Computed values

- iridium oxide in #136, He interstitial, at 1 bar He, assuming no compound formation: DFT (r2SCAN) (remark: not checked against measurements) log10 of the helium solubility (atoms per host atom) at 100 °C -35.0, log10 of the helium solubility (atoms per host atom) at 400 °C -22.2, log10 of the helium solubility (atoms per host atom) at 800 °C -16.3
- molybdenum mononitride in #62, He interstitial, at 1 bar He, assuming no compound formation: RPBE on rescaled r2SCAN geometries (remark: not checked against measurements; the defect's cell may have distorted, which slightly raises its energy) log10 of the helium solubility (atoms per host atom) at 100 °C -71.1, log10 of the helium solubility (atoms per host atom) at 400 °C -42.6, log10 of the helium solubility (atoms per host atom) at 800 °C -29.3